Computed values

Crystal	Symmetry	System	Theory	Remark	Result
transformation of SiH(NH<sub>2</sub>)<sub>2</sub>(NHSiH<sub>3</sub>) plus H<sub>3</sub>PO<sub>4</sub> into SiH<sub>3</sub>(NH<sub>2</sub>) plus P(O)(OH)<sub>2</sub>(OSiH(NH<sub>2</sub>)<sub>2</sub>) under aqueous conditions	-	1 mol dm⁻³ in pure water, undissociated forms, no explicit solvent	ωB97M-V/C-PCM//B3LYP-D4	checked against only a few measurements	Gibbs energy of reaction at 25 °C -51.5 kJ/mol
hydroxylated wurtzite ZnO(10-10) with 3.0 terminal OH, 3.0 bridging OH and 3.0 H2O per nm², with AlCl3 adsorbed	-	adsorbed without dissociation, 0.75/nm²	r²SCAN+rVV10	a bond of the surface opens	deformation energy of the surface 2.40 eV; deformation energy of the adsorbate 2.52 eV; interaction energy of the deformed adsorbate and surface -7.63 eV; nonlocal dispersion term of the adsorption energy -0.47 eV; zero-point energy change on adsorption 0.04 eV; highest harmonic wavenumber of the adsorbate 638 cm-1
Al/Ir-terminated IrAl(110): AlH(N(CH<sub>3</sub>)<sub>2</sub>)* -> AlH* + N(CH<sub>3</sub>)<sub>2</sub>*	-	-	harmonic transition-state theory on rev-vdW-DF2	this method missed its lab check on barriers; the barrier may be far too high, as the path may not begin at the reactant's lowest pose	log10 of the backward rate constant in s⁻¹ (300 °C, per site at unit coverages) 10.0
Mg1 O1	-	H in an interstitial position, in the q = +1 charge state	r2SCAN meta-GGA	-	distance from H to O (the nearest O) 0.98 Å; stretching force constant between H and O (the nearest O) 42.5 eV/Å²; distance from H to Mg (the 3 nearest Mg) 1.92 Å; stretching force constant between H and Mg (the 3 nearest Mg) 3.9 eV/Å²; distance from H to O (the 2nd to 4th nearest O) 2.18 Å; stretching force constant between H and O (the 2nd to 4th nearest O) -0.8 eV/Å²
the reaction Ti(NH)I3* → TiI3* + NH* on N/Ti-terminated TiN(100)	-	-	rev-vdW-DF2	this method puts whole depositions too far uphill	reaction energy (each species adsorbed separately) 2.01 eV
surface reaction CH<sub>3</sub>C(C)C(CH<sub>2</sub>)(CH<sub>3</sub>)O_ads → CH<sub>3</sub>C(C)C(CH)(CH<sub>3</sub>)O_ads + H_ads on single-crystal Ru(0001)	-	-	RPBE//rev-vdW-DF2	not checked against measurements	reaction energy (each species adsorbed separately) -0.05 eV
hafnon (HfSiO<sub>4</sub>)	-	Bi-for-Hf substitution, minimum-energy configuration at every charge state	HSE06 hybrid DFT	not checked against measurements	lowest principal value of the elastic dipole (positive if it expands the crystal) (charge -1, Fermi level at the valence band top) 20.8 eV; middle principal value of the elastic dipole (positive if it expands the crystal) (charge -1, Fermi level at the valence band top) 20.8 eV; highest principal value of the elastic dipole (positive if it expands the crystal) (charge -1, Fermi level at the valence band top) 22.0 eV
amorphous multicomponent oxide with In, Ga and Zn cations in a mole ratio of 1:3:2	-	O atom (bonded to 1 In, 1 Ga and 1 Zn; to 1 In, 2 Ga and 1 Zn without the defect; 3.15 Å from the defect) at an O vacancy holding one H (charge -1; as H on metal; the missing O was bonded to 1 In, 1 Ga and 1 Zn; nearest metals Zn at 1.5 Å, Ga at 1.6 Å, In at 2.4 Å, Ga at 3.1 Å and Zn at 3.3 Å)	r2SCAN meta-GGA	not checked against measurements; a learned potential made the glass; the structure isn't a minimum in HSE06; metals trap two of the electrons, and in HSE06 such forms are almost never as stable as charge +1; without the cell's charged background, about 0.2 eV higher per unit of positive charge; with the core hole its sign may differ	initial-state O 1s binding-energy shift (relative to its element's mean in the defect-free film) 0.18 eV; initial-state O 1s binding-energy shift (relative to the same atom without the defect) 0.09 eV
the aqueous cleavage of the Si-O bond of SiF3-OSiH3 (a cluster model of SiO2) by acid hydrolysis with H3O⁺	-	3 further explicit waters, etchant at 1 mol/L, associative path	DLPNO-CCSD(T)/CBS//B3LYP-D4 plus ωB97M-V/SMD solvation	this method missed its lab check; probably too high, as the hydronium must stay beside the bond	Gibbs energy barrier at 25 °C (largest rise from the reactants or any minimum reached first) 80.5 kJ/mol; log10 of the Eyring rate per bond in s⁻¹ (25 °C, 1 mol/L of etchant) -1.3
4H-SiC	P63mc	Cd on Si's site, on the hexagonal site of Si, net spin 2 μB at charge 0 and 1 μB at charge -1	HISS + one-dimensional multiphonon theory with HSE06 coupling	from an extrapolated curve; other routes probably dominate; such values missed their lab check badly, and real capture can be far faster	direct multiphonon capture cross-section at 300 K (hole capture at charge -1) 5.7e-17 cm²
wurtzite Al<sub>0.67</sub>Sc<sub>0.33</sub>N with 8.33% of the anions replaced by P	-	unstressed, one Al<sub>32</sub>Sc<sub>16</sub>P<sub>4</sub>N<sub>44</sub> SQS, uniform polarity inversion across the flat-layer hexagonal state	r2SCAN meta-GGA	the same calculation in r2SCAN+rVV10 missed its lab check; real films switch at far lower fields	intrinsic coercive field from the path's steepest slope (forward) 23.7 MV/cm; intrinsic coercive field from the path's steepest slope (backward) 23.3 MV/cm
bulk MnCl2	R-3m	etch reaction MnCl2(s) + TMEDA(g) → MnCl2(TMEDA)(g) (TMEDA = tetramethylethylenediamine)	RPBE//r²SCAN+rVV10	only r2SCAN+rVV10 has a lab check's verdict	overall reaction energy per atom removed -0.37 eV
Zr-doped Cu(111)/bilayer graphene coincidence interface	-	one solute atom per 0.66 nm², matched at 12:13 surface cells, rotated by 16.1°, graphene strained by -1.5% and -1.5%	rev-vdW-DF2	the same calculation in r2SCAN missed its lab check; an idealized interface, with no sites tried inside the graphene	Rice-Wang change in the work of separation per solute atom (negative if embrittling) (solute on the graphene fracture surface) 4.88 eV
amorphous Ga-Zn oxide (Ga:Zn = 1:5)	-	H atom (of a hydroxyl; nearest O at 0.972 and 2.16 Å; its O has Zn at 2.00 Å (which has 4 O), Zn at 2.11 Å (4 O), Zn at 2.14 Å (4 O)) at interstitial H (charge +1; as a hydroxyl; nearest metals Zn at 2.4 Å, Zn at 2.5 Å, Zn at 2.5 Å, Zn at 2.6 Å and Zn at 2.6 Å)	r2SCAN meta-GGA	such values missed their lab check, which had only other elements; a learned potential made the glass	quadrupole coupling C_Q of ²H 0.280 MHz; field-gradient asymmetry η 0.02
bare tetragonal SrTiO3(001), TiO2-ended	-	surface Sr atom (bonded to 12 O; 1.8 Å below the surface's top heavy atom; one of 8 alike)	HSE06 ΔSCF on r²SCAN+rVV10 geometries	its lab check passed, but had no case like this; the real surface's full reconstruction is left out; its calibration, in a metal, may not carry over	core-level Sr 3d5/2 binding energy (from the vacuum level, calibrated to one measured line) 137.73 eV
gaseous ZnCp2	-	name: bis(cyclopentadienyl)zinc	ωB97M-V//ωB97X-D3(BJ)	not checked against measurements	vertical ionization energy 7.75 eV; adiabatic ionization energy 7.46 eV; adiabatic electron affinity (the anion is rearranged) 0.43 eV; anion vertical detachment energy (the anion is rearranged) 1.86 eV
adsorbate-free Au(111) surface	-	ordered monolayer of the alkyne C20H38 (R-C≡CH → RCC* + ½ H2, R = octadecyl), 5.49 molecules/nm², 2 per cell	rev-vdW-DF2	this kind of calculation missed its lab check; such tilts were far too large; without the herringbone reconstruction	mean tilt of the tails from the surface normal 19.5 degrees
Al(C<sub>2</sub>H<sub>5</sub>)<sub>3</sub>I/Al<sub>3</sub>Ta(110) (Al-terminated)	-	-	optB88-vdW//rev-vdW-DF2	the same calculation in rev-vdW-DF2 missed its lab check	formation energy (against Al(s), CH4(g), HI(g) and H2(g)) 1.27 eV
gaseous RhCp(C2H4)	-	name: (cyclopentadienyl)(ethylene)rhodium	binary-encounter-Bethe (BEB) theory on Hartree-Fock orbitals with an ωB97M-V threshold	not checked against measurements; Hartree-Fock's electronic state may differ from DFT's	total electron-impact ionization cross section at 8 eV 0.277 Å²; total electron-impact ionization cross section at 10 eV 0.888 Å²; total electron-impact ionization cross section at 12 eV 2.06 Å²; total electron-impact ionization cross section at 15 eV 4.28 Å²; total electron-impact ionization cross section at 20 eV 8.69 Å²; total electron-impact ionization cross section at 30 eV 15.2 Å²
CH<sub>2</sub>NCH* → CH<sub>2</sub>* + HCN* step on the Ni/Si-terminated NiSi(010) slab (bulk axes ordered b < a < c)	-	-	rev-vdW-DF2	this method missed its lab check	activation barrier from the adsorbed reactant 1.29 eV
beta-Si3N4	P63/m	Pt on Si's site, net spin 0 μB at charge 0 and 1 μB at charge -1	HSE06 hybrid DFT	such energies were too low in their lab check	vertical emission energy if radiative (electron capture at charge 0) 2.92 eV; vertical photoionization energy (electron release from charge -1) 4.50 eV; vertical emission energy if radiative (hole capture at charge -1) 1.27 eV; vertical photoionization energy (hole release from charge 0) 2.85 eV
the aqueous cleavage of the Si-O bond of Si(OH)3-OH by H2O2 (keeping its O-O bond)	-	3 further explicit waters, etchant at 1 mol/L, associative path	ωB97M-V/C-PCM//B3LYP-D4	this method missed its lab check; in ωB97M-V/SMD it lies below a neighboring minimum, so is no barrier from that side	Gibbs energy of the first transition state relative to the separated reactants (Si-O forms and H transfer, 25 °C) 73.6 kJ/mol; Gibbs energy of the second transition state relative to the separated reactants (H transfer, 25 °C) 72.3 kJ/mol
surface step MoO<sub>2</sub>Cl<sub>2</sub>* + H* ⟶ MoO<sub>2</sub>Cl* + HCl* on Mo<sub>3</sub>Si(110) terminated by Si	-	-	optB88-vdW//rev-vdW-DF2	the same calculation in rev-vdW-DF2 missed its lab check	activation barrier from the separately adsorbed reactants 1.18 eV
Ga1 In1 O4 Zn1	#10	Sn-vacancy pair (Sn<sub>Ga</sub>–V<sub>O</sub>), cation-ordered model, O sublattice site surrounded by 1 Ga + 3 In at 2.15 Å on average, spin moment 0 μB at charge +3 and 1 μB at charge +2, higher-energy local minimum at charge +2	DD-r²SCAN	one charge is never the lowest (negative U); the pair isn't bound at some charges; one vibration describes it poorly; such barriers missed their lab check, and real ones can be far lower	classical capture barrier from the configuration-coordinate curves (hole capture at charge +2) 0.08 eV